{"formula": "Pt4Ag", "case": "(101) thin film, ≈10-Å-thick layer, film plane {531} in the underlying cubic frame, outermost Pt exchanged for Rh", "xc": "BEEF-vdW", "density of states within about 0.2 eV of the Fermi level [states/eV per atom]": 1.473, "spin polarisation near the Fermi level [%]": -2.61}
{"formula": "SrPtZn", "sg": "P-62m", "case": "(10-10) surface, 18.8 Å film", "xc": "TASK", "density of states within about 0.2 eV of the Fermi level [states/eV per atom]": 0.234}
{"formula": "Ag5Ga4", "sg": "I4/mmm", "case": "(110) surface, 7.0 Å film", "xc": "HSE06", "density of states within about 0.2 eV of the Fermi level [states/eV per atom]": 0.387}
{"formula": "IrCoGe2", "sg": "Fm-3m", "xc": "PBEsol", "density of states within about 0.2 eV of the Fermi level [states/eV per atom]": 0.652, "mean Fermi velocity [10⁵ m/s]": 4.093, "spin polarisation near the Fermi level [%]": -29.24, "shear modulus (Hill average) [GPa]": 37.64, "Young's modulus (Hill average) [GPa]": 106.2, "elastic constant C11 [GPa]": 243.2}
{"formula": "La2Ir", "case": "(10-10) film, about 11 Å thick, with Lu for the outermost La", "xc": "PBEsol", "density of states within about 0.2 eV of the Fermi level [states/eV per atom]": 0.722}
{"formula": "Ti2NiP", "sg": "#11", "xc": "PBEsol", "density of states within about 0.2 eV of the Fermi level [states/eV per atom]": 0.788}
{"formula": "AuPd2InSn2", "case": "(10-10) thin film, thickness t ≈ 12 Å (ordered-cell indices), Cu substitution at the outermost Sn sites", "xc": "PBEsol", "density of states within about 0.2 eV of the Fermi level [states/eV per atom]": 0.404}
{"formula": "TiAgAl2", "sg": "#99", "case": "(110) slab, thickness t = 4.2 Å", "xc": "HSE06", "density of states within about 0.2 eV of the Fermi level [states/eV per atom]": 0.550}
{"formula": "Ta3AsP2", "sg": "#187", "case": "(11-20) slab, thickness t = 8.3 Å", "xc": "r²SCAN+SOC", "density of states within about 0.2 eV of the Fermi level [states/eV per atom]": 0.356}
{"formula": "PtZn3", "sg": "#59", "case": "(100) slab, thickness t = 6.5 Å", "xc": "r²SCAN+SOC", "density of states within about 0.2 eV of the Fermi level [states/eV per atom]": 0.359}
{"formula": "CoPt", "case": "(10-10) thin film, about 9 Å thick, with palladium in place of the outermost platinum", "xc": "PBEsol", "density of states within about 0.2 eV of the Fermi level [states/eV per atom]": 1.025, "spin polarisation near the Fermi level [%]": -48.90, "largest spin moment on one atom [μB]": 1.978}
{"formula": "Ca3Ni2Ga3", "sg": "#12", "case": "(010) slab, thickness t = 10.2 Å", "xc": "r²SCAN+rVV10", "remark": "doubtful", "density of states within about 0.2 eV of the Fermi level [states/eV per atom]": 0.483}
{"formula": "Sc4IrNi2", "sg": "#166", "case": "(0001) slab, thickness t = 14.4 Å", "xc": "mBEEF", "density of states within about 0.2 eV of the Fermi level [states/eV per atom]": 0.520}
{"formula": "Co5Pd3", "sg": "P3m1", "case": "(11-20) surface, 5.2 Å film", "xc": "HSE06", "remark": "doubtful: the run may have ended in a false, metastable or unconverged electronic or spin state", "density of states within about 0.2 eV of the Fermi level [states/eV per atom]": 0.197, "spin polarisation near the Fermi level [%]": 16.81, "largest spin moment on one atom [μB]": 2.318}
{"formula": "SrCaNb2O6", "sg": "#121", "case": "(100) slab, thickness t = 8.4 Å", "xc": "r²SCAN", "density of states within about 0.2 eV of the Fermi level [states/eV per atom]": 0.407}
{"formula": "Ba3LaO4", "sg": "C2/m", "case": "(010) surface, 5.7 Å film", "xc": "vdW-DF-cx", "density of states within about 0.2 eV of the Fermi level [states/eV per atom]": 0.322}
{"formula": "GaAl3PSb3", "sg": "#160", "xc": "LDA", "density of states within about 0.2 eV of the Fermi level [states/eV per atom]": 0.043}
{"formula": "SrInSn4", "sg": "Immm", "xc": "HSE06", "density of states within about 0.2 eV of the Fermi level [states/eV per atom]": 0.347}
{"formula": "LaInO", "sg": "#129", "case": "(100) slab, thickness t = 10.1 Å", "xc": "r²SCAN+D4", "density of states within about 0.2 eV of the Fermi level [states/eV per atom]": 0.212}
{"formula": "Zr2AuC", "sg": "#63", "case": "(100) slab, thickness t = 6.5 Å", "xc": "HSE06", "density of states within about 0.2 eV of the Fermi level [states/eV per atom]": 0.499}
{"formula": "Mg2Pd2Ga3", "case": "(001) film, about 12 Å thick (on the ordered crystal's own axes), with In for the outermost Ga", "xc": "HSE06", "density of states within about 0.2 eV of the Fermi level [states/eV per atom]": 0.399}
{"formula": "SrAg4", "sg": "#139", "xc": "v2-sregTM", "density of states within about 0.2 eV of the Fermi level [states/eV per atom]": 0.369}
{"formula": "CuIn", "sg": "#191", "case": "(10-10) slab, thickness t = 10.7 Å", "xc": "BEEF-vdW", "remark": "doubtful", "density of states within about 0.2 eV of the Fermi level [states/eV per atom]": 0.432}
{"formula": "Mg3Zn2In", "case": "(110) thin film, thickness t ≈ 9 Å (ordered-cell indices), Ca substitution at the outermost Mg sites", "xc": "PBEsol", "density of states within about 0.2 eV of the Fermi level [states/eV per atom]": 0.425}